Calculated properties

At the r2SCAN meta-GGA level, the complex formed by substitutional N on the O site and substitutional C on the O site (N_O–C_O) in m-zirconium oxide (O site (3 × Zr, 2.05–2.16 Å), q = +3) shows a Zr Bader charge (one atom, 3.0 Å from the defect center) of 2.65 e, a Zr Bader charge (one atom, 3.1 Å from the defect center) of 2.65 e, a mean QTAIM charge q(O) of 2 atoms 3.2 Å from the centre of the defect of -1.29 e, an O Bader charge (one atom, 3.5 Å from the defect center) of -1.35 e, a Zr Bader charge (one atom, 3.5 Å from the defect center) of 2.65 e and an O Bader charge (one atom, 3.6 Å from the defect center) of -1.30 e.